According to DFT (r2SCAN), a substitutional As at the Si dangling-bond position (2 Si + 1 O back bonds) near Al2O3/Si(001) (d = 0.6 Å into Si, interface 2: lower Si(001)/Al2O3) (remark: one site in one model; shallow levels aren't counted) has a preferred charge state for a Fermi level at the Si valence-band edge of -1 e and a defect charge state with the Fermi level at the Si conduction band edge of -2 e. At the HSE06 on r²SCAN geometries level, an O atom (bonded to 2 In, 1 Ga and 1 Zn at 1.88 to 2.40 Å) in a-InGaZnO (In:Ga:Zn = 2:1:3) (undefected host, quenched structure no. 7) (remark: such values missed their lab check; a learned potential made the glass; the sign means little, as η is near 1) shows a ¹⁷O quadrupolar coupling constant C_Q of 3.65 MHz. At the rev-vdW-DF2 level, an ordered monolayer of the aminosilane C12H29NSi (O-H* + R-SiMe2(NMe2) → O-SiMe2R* + HNMe2, R = octyl) on 4H-SiC(0001), with one OH on each top Si atom (packing density 2.44 molecules/nm², 1 per supercell) (remark: not checked against measurements; on the hexagonally stacked one of this polytype's two terraces) shows an energy of reaction per attached molecule starting from the unfunctionalised substrate and the gas (negative if downhill) of -0.55 eV and a monolayer formation energy per unit area from the uncoated surface and the gas (negative if favourable) of -1.4 eV/nm². At the rev-vdW-DF2 level, solid Ti2(iPr-amd)2Cl6 (molecular crystal, space group P21/c, 2 formula units per primitive cell) shows a density ρ of 1.506 g/cm3, a unit cell dimension along the unique axis of 10.563 Å and a lowest zone-center optical phonon frequency of 16 1/cm. According to PBEsol ΔSCF on r²SCAN+rVV10 geometries, a C atom (in C5H8O2; bonded to 3 H and C; one of 2 alike) of reacted acetylacetone (enol) (turned into C6H11O2 (with CH3 from the slab, on Si)) on amorphous SiO2 with 2.1 OSiMe3 and 2.1 OH per nm² (coverage 0.69 per nm²) (remark: not checked against measurements; one small patch, and a learned potential made the glass; the surface is metastable, as it has a lower form; other products may be lower) has a core-level C 1s binding-energy shift relative to C bonded to 3 H and C in gaseous Hacac, a mean over 2 such atoms of -1.61 eV. According to rev-vdW-DF2, an ordered monolayer of the carboxylic acid C12H25NO2 (R-COOH → RCOO* + H*, R = 11-aminoundecyl, H* on a surface anion) on pristine m-HfO2(001) (packing density 3.79 molecules/nm², 1 per supercell) (remark: not checked against measurements; the surface may rebuild to a lower form; includes a rearrangement of the surface) has an energy of reaction per attached molecule starting from the unfunctionalised substrate and the gas (negative if downhill) of -3.34 eV and a monolayer formation energy per unit area from the uncoated surface and the gas (negative if favourable) of -12.7 eV/nm². According to DD-r²SCAN, the (Cl_i–Se_Si) defect complex in diamond cubic Si (net magnetization 0 μB (q = +1), 1 μB (q = 0)) (remark: it has rearranged away from the named sites; such values missed their lab check) has a reorganisation energy λ for q = +1, starting at the q = 0 equilibrium geometry of 0.02 eV, a HR factor, q = +1, starting at the q = 0 geometry of 0.75, an energy of the effective phonon mode at charge +1, 1D configuration coordinate for the +1/0 transition of 28 meV, a reorganisation energy λ for q = 0, starting at the q = +1 equilibrium geometry of 0.02 eV, a HR factor, q = 0, starting at the q = +1 geometry of 0.70 and an energy of the effective phonon mode at charge 0, 1D configuration coordinate for the +1/0 transition of 26 meV. According to PBEsol ΔSCF on r²SCAN+rVV10 geometries, a C atom (bonded to O and Co, and to Ni of the surface; one of 2 alike) of intact adsorbed dicobalt hexacarbonyl tert-butylacetylene on bare NiSi(010), in the setting Pnma, whose b is the shortest axis (coverage 0.44 per nm²) (remark: not checked against measurements; the thin slab distorts; the surface is metastable, as it has a lower form; partly dissociated, with a bond stretched by over 18%; a bond of the surface opens) has a core-level C 1s binding-energy shift (relative to C bonded to O and Co in gaseous CCTBA, a mean over 6 such atoms, after adding the adsorbate-free surface's work function) of -2.71 eV. According to PBEsol on r²SCAN geometries, H on O's site (2.0 Å into the monoclinic HfO2(010) from the electrode's outer plane; nearest its centre are H at 0.0 Å, Ti at 2.1 Å and Hf at 2.2 Å) in a stack of monoclinic HfO2(010) slab contacted on both sides by TiN(001), with a surplus of 3.7 O atoms nm⁻² (remark: atoms' shifts narrowly missed their lab check; one small model of the interface) has a mean defect-induced chemical shift of the nitrogen 1s binding energy (initial state, 2 atoms at 2.8 Å from the defect centre) of 0.08 eV, a defect-induced O 1s core-level binding-energy shift without final-state effects, for an individual atom 2.8 Å from the defect centre of 0.09 eV, a defect-induced O 1s core-level binding-energy shift without final-state effects, for an individual atom 3.0 Å from the defect centre of 0.09 eV, a defect-induced Hf 4f core-level binding-energy shift without final-state effects, for an individual atom 3.0 Å from the defect centre of -0.15 eV, an initial-state contribution to the defect-induced N 1s binding-energy shift ΔEB of an individual atom 3.1 Å from the defect center (algebraically lower of 2 distinct shifts at that distance) of 0.05 eV and a defect-induced N 1s core-level binding energy shift (initial-state approximation, single atom at 3.1 Å from the defect centre, higher-valued of 2 groups there) of 0.20 eV. According to PBE0-D3(BJ)/SMD//B3LYP-D4, Si-O scission by OH⁻ (aqueous, HSQ cluster model SiH3-OSiH3) (3 extra explicit H2O, [etchant] = 1 M, associative pathway) (remark: this method missed its lab check; the change with temperature is unreliable) has a log10 of the Eyring rate constant per bond (s⁻¹) at 80 °C and 1 M etchant of 6.9. At the r²SCAN-D4//ωB97X-D3(BJ) level, the gas-phase dissociative electron attachment e⁻ + VCp(OH) → V(OH) + Cp⁻ (remark: not checked against measurements) shows a thermochemical reaction threshold ΔE(0 K) of 2.76 eV. According to HISS, an O vacancy with added 2 H near the interface of SiO2 on the polar faces of Al0.25Ga0.75N (1.0 Å into the amorphous SiO2 from interface 1, the metal face, (0001), of Al0.25Ga0.75N against SiO2) (remark: one site in one model; the passivant doesn't stay bonded at the defect; includes a wider rearrangement of the stack; the same calculation in HSE06 missed its lab check) has a +4/+2 trap level above the Al0.25Ga0.75N valence band edge of 1.67 eV. At the PBEsol on HSE06 geometries level, an O vacancy with added F (charge +1; 1.2 Å into the amorphous HfO2 from the interface; nearest its centre are F at 0.0 Å, Hf at 2.1 Å and Hf at 2.2 Å) in a stack of amorphous HfO2 on an amorphous SiO2 substrate (remark: atoms' shifts narrowly missed their lab check; one small model of the interface; includes a wider rearrangement of the stack) shows a defect-induced Hf 4f core-level binding-energy shift without final-state effects, for an individual atom 2.1 Å from the defect centre of 0.02 eV, a defect-induced Hf 4f core-level binding-energy shift without final-state effects, for an individual atom 2.2 Å from the defect centre of 0.42 eV, an initial-state contribution to the defect-induced O 1s binding-energy shift ΔEB of an individual atom 2.7 Å from the defect center (algebraically lower of 2 distinct shifts at that distance) of 0.05 eV, a defect-induced O 1s core-level binding energy shift (initial-state approximation, single atom at 2.7 Å from the defect centre, higher-valued of 2 groups there) of 0.35 eV, a defect-induced O 1s core-level binding-energy shift without final-state effects, for an individual atom 2.8 Å from the defect centre of -0.23 eV and a defect-induced Hf 4f core-level binding-energy shift without final-state effects, for an individual atom 2.9 Å from the defect centre of -0.01 eV. At the RPBE//rev-vdW-DF2 level, the surface reaction CH2CO_ads → CH2C_ads + O_ads on single-crystal Rh(100) shows an intrinsic activation energy of the surface step, from the adsorbed reactant of 1.20 eV and an apparent activation barrier, referenced to the gas-phase reactant of -0.03 eV. According to LAK on r²SCAN geometries, an In atom (neighbours O at 2.07, 2.16, 2.18, 2.33 and 2.34 Å; H at 1.88 Å; nearest metal Ga at 2.96 Å; 1.88 Å from the defect) at an O vacancy holding one H (charge 0; as H on metal; the missing O was bonded to 2 In and 1 Ga; nearest metals In at 2.0 Å, In at 2.1 Å, Ga at 2.2 Å, Ga at 3.4 Å and In at 3.5 Å) in a-InGaZnO4 (cooling rate 270 K/ps) (remark: a learned potential made the glass; the structure isn't a minimum in HSE06; this form is never the stable one in HSE06) has a l = 0 component of the spin population in the atom's PAW augmentation sphere of 0.028 electrons, a p-orbital spin population in the atom's PAW sphere of 0.037 electrons and an atomic d spin population ρd within the PAW radius of 0.008 electrons. According to DD-RSH-CAM, P_Mg in ordered Mg0.75Cd0.25Te in P-43m, #215 (chemically ordered alloy) (remark: a charge may not be stable) has an upper limit of the stable charge-state range of 3 e and a lowest value of q among the stable charge states of -3 e.